Simulation summary

zinc blende Al0.75Sc0.25N with C on 4.17% of the anion sites and O on 4.17% of the anion sites (stress-free, one quasi-random Al36Sc12C2N44O2 cell) was studied in DFT (r2SCAN) (remark: not checked against measurements), where its energy relative to the wurtzite phase equals 114.8 meV per formula unit.
rs-Al0.67Sc0.33N doped with 2.08 cation% Si and 2.08 anion% C (stress-free, one quasi-random Al31Sc16SiCN47 cell) was studied in DFT (PBEsol) (remark: the same calculation in r2SCAN+rVV10 missed its lab check), where its energy relative to the wurtzite phase equals 49.3 meV per formula unit.
(Ca, Ge) co-doped layered hexagonal AlN with 16.7% Ca and 16.7% Ge on the cation sites, layers held flat (stress-free, one quasi-random Al32Ca8Ge8N48 cell) was studied in r2SCAN+rVV10 (remark: not checked against measurements), where its energy relative to the wurtzite phase equals 298.2 meV per formula unit.
Within DFT (r2SCAN), zinc-blende-type AlN alloyed with Mg and V at cation fractions of 25% and 12.5%, respectively (stress-free, one quasi-random Al30Mg12V6N48 cell) (remark: not checked against measurements) is found to have an energy relative to the wurtzite phase of 62.8 meV per formula unit.
zinc-blende-type GaN alloyed with Ca and Nb at cation fractions of 33.3% and 16.7%, respectively (stress-free, one quasi-random Ga24Ca16Nb8N48 cell) was studied in DFT (r2SCAN) (remark: not checked against measurements), where its energy relative to the wurtzite phase equals 46.4 meV per formula unit.
zinc blende GaN with Li on 8.33% of the cation sites and Hf on 16.7% of the cation sites (stress-free, one quasi-random Ga36Hf8Li4N48 cell) was studied in r2SCAN+rVV10 (remark: not checked against measurements), where its energy relative to the wurtzite phase equals 80.5 meV per formula unit.
(Be, Si) co-doped layered hexagonal GaN with 4.17% Be and 4.17% Si on the cation sites, layers held flat (stress-free, one quasi-random Ga44Be2Si2N48 cell) was studied in DFT-LDA (remark: not checked against measurements), where its energy relative to the wurtzite phase equals 477.6 meV per formula unit.
layered hexagonal (held flat) ZnO with Al on 12.5% of the cation sites and compensating vacancies on 6.25% of the cation sites (stress-free, one quasi-random Zn39Al6O48 cell) was studied in DFT (PBEsol) (remark: not checked against measurements), where its energy relative to the wurtzite phase equals 65.3 meV per formula unit.
layered hexagonal (held flat) AlN with Ti on 2.08% of the cation sites and C on 2.08% of the anion sites (stress-free, one quasi-random Al47TiCN47 cell) was studied in DFT-LDA (remark: not checked against measurements), where its energy relative to the wurtzite phase equals 168.9 meV per formula unit.
zincblende Al0.67Sc0.33N with 2.08% of the cations replaced by Zn and 2.08% of the anions by O (stress-free, one quasi-random Al31Sc16ZnN47O cell) was studied in HSE06 on r2SCAN+rVV10 geometries (remark: not checked against measurements), where its energy relative to the wurtzite phase equals 107.1 meV per formula unit.
layered hexagonal ZnO with La donors on 8.33% of the cation sublattice and compensating metal-site vacancies on 4.17% of it, flat layers imposed (stress-free, one quasi-random Zn42La4O48 cell) was studied in HSE06 on r2SCAN+rVV10 geometries (remark: not checked against measurements), where its energy relative to the wurtzite phase equals 129.5 meV per formula unit.
Within DFT (r2SCAN), a rocksalt (RS) Zn0.67Mg0.33O supercell with 8.33 substitutional Na atoms per 100 cation sites and 4.17 compensating vacancies per 100 O sites (stress-free, one quasi-random Zn28Mg16Na4O46 cell) (remark: the same calculation in r2SCAN+rVV10 missed its lab check) is found to have an energy relative to the wurtzite phase of 2.2 meV per formula unit.